Within GGA-PBEsol, FeCoPd (Pnma) is found to have a softest optical mode frequency at q = 0 (negative if unstable) of 80.71 cm⁻¹.

Within r²SCAN, Sc<sub>4</sub>FeZn<sub>3</sub> (P4/mmm, No. 123) is found to have a softest optical mode frequency at q = 0 (negative if unstable) of 80.87 cm⁻¹.